Simulation summary

crystal, space group, system, theory, remark, result
tetragonal Cs₂MgI₄, I4/mmm, -, DFT-HSE06, -, bulk modulus 12 GPa
tetragonal ZrBi, P4/nmm, -, PET-OMAD-S (machine-learned potential), without LO-TO splitting, ω_max(Γ) 187 1/cm
hexagonal Rh₂Sn₃(112̄0) surface, P6₃/mmc, film thickness 8.3 Å, DFT-r2SCAN, -, workfunction 4.5 eV
monoclinic Sn₂GeSe₆, C2/m, -, r2SCAN+D3(BJ), -, mean spacing of neighbouring layers 6.215 Å
tetragonal V₅Se₄, I4/m, "Si dopant on a vanadium site (12-fold site), 20% Si-doped", WC, -, density of states within about 0.4 eV of the Fermi energy 0.699 states/eV per atom
tetragonal YHfSb, P4/nmm, -, PET-OMat-S (machine-learned potential), -, V/N 25 Å³ per atom
tetragonal Co₈Au, I4/mmm, -, DFT-PBEsol, -, C13 184.0 GPa; C33 317.1 GPa; C44 150.4 GPa; largest local spin magnetic moment μ_spin 1.694 μ_B; νH 0.297; polycrystalline longitudinal sound velocity 5.784 km/s
CdZn4Te5, Cm, -, DFT-r2SCAN, -, hole effective mass (harmonic mean over directions) 0.226 m₀
TlCdSbCl6, P312, "(11-20) surface, 10.2 Å film", HSEsol, -, calculated bandgap energy 4.1 eV
monoclinic Na₅InS₄, P2₁/m, "neutral S self-interstitial, 40 atoms per supercell, pure elements as reference", MS0, doubtful: it includes the strain energy of another functional's geometry, defect formation energy 0.6 eV
hexagonal HfZrB₄(112̄0) surface, P6/mmm, film thickness 9.4 Å, BEEF-vdW, -, density of states within about 0.2 eV of the Fermi energy 0.458 states/eV per atom
tetragonal Rb₂TiBr₂Cl₄, I4/mmm, -, DFT (LDA), -, formation enthalpy -2.0 eV per atom
tetragonal CrRh₃(100) surface, I4/mmm, film thickness 5.6 Å, DFT-PBEsol, -, calculated bandgap energy 0.0 eV
triclinic Hf₅Ga₂C₃, P1̄, "neutral Hf self-interstitial, simulation box of 30 atoms", SOGGA, -, density of states within about 0.4 eV of the Fermi energy 0.262 states/eV per atom
trigonal Ca₂SnTe₃, P3̄m1, -, DFT-r2SCAN, -, hole effective mass (harmonic mean over directions) 0.344 m₀
CaYIn6, P4/mmm, "Hf substituting for Y, 1 in 4", HISS, -, density of states within about 0.4 eV of the Fermi energy 0.380 states/eV per atom